Simulation summary

Q: What does PBEsol on HSE06 geometries give for the complex formed by a H interstitial and an Y-for-Zr substitution in m-ZrO2 (charge +1, spin 1/2, about C1 symmetry, nucleus: Zr with 7 O at 2.06 to 2.31 Å, 2.13 Å from the atom with the most spin) (remark: a lower, rearranged state exists; the sign means little, as η is near 1)?
A: The e²qQ/h (⁹¹Zr) is -24.6 MHz.